First-principles data

Q: What does derived from our DFT code (r²SCAN) and from the RPA on the volume (on r²SCAN's orbitals) give for AsLi in P21/c?
A: The relative contraction on going to the RPA is 1.1 %.

Task: estimate the derived from our DFT code (r²SCAN) and from the RPA on the volume (on r²SCAN's orbitals) result for cubic K3Sb.
Answer: relative contraction on going to the RPA 2.3 %

Q: What does derived from ABINIT (r²SCAN) and from the RPA on the volume (on r²SCAN's orbitals) give for Li4Ge3 in C2/m?
A: The relative contraction on going to the RPA is 2.9 %.

Task: estimate the derived from our DFT code (r²SCAN) and from the RPA on the volume (on r²SCAN's orbitals) result for Li4P2Sr in R-3m.
Answer: relative contraction on going to the RPA 1.7 %